Q: What does HSE06 give for Mo2Al3 (C2/m)?
A: The lowest optical phonon at the zone centre (negative if imaginary) is 158.9 cm⁻¹.

Task: estimate the r²SCAN result for YLa2Mg (P4mm).
Answer: lowest optical phonon at the zone centre (negative if imaginary) 63.56 cm⁻¹

Q: What does r²SCAN give for ZrCoNiSi2 (I-4m2) (+1% uniaxial strain along [001])?
A: The lowest optical phonon at the zone centre (negative if imaginary) is 163.4 cm⁻¹.

Q: What does GGA-PBEsol give for AlGaAu2Se4 (I-42m)?
A: The lowest optical phonon at the zone centre (negative if imaginary) is -29.12 cm⁻¹.

Q: What does r²SCAN give for L12 Fe3Ge?
A: The lowest optical phonon at the zone centre (negative if imaginary) is 195.4 cm⁻¹.

Task: estimate the r²SCAN result for ZnIn3AsTe4 (P1).
Answer: lowest optical phonon at the zone centre (negative if imaginary) 54.75 cm⁻¹

Task: estimate the GGA-PBEsol result for Pt6TiMg (P4/mmm).
Answer: lowest optical phonon at the zone centre (negative if imaginary) 90.87 cm⁻¹, resistivity from phonons at 300 K (in the basal plane) 16.33 μΩ cm, resistivity from phonons at 300 K (along c) 19.95 μΩ cm, electron-phonon coupling constant λ 0.287 and electrons' mean free path at 300 K 7.375 nm

Task: estimate the HSE06 result for AlGa2InSb2As2 (Cm) (-3% uniaxial strain along [001]).
Answer: lowest optical phonon at the zone centre (negative if imaginary) 50.05 cm⁻¹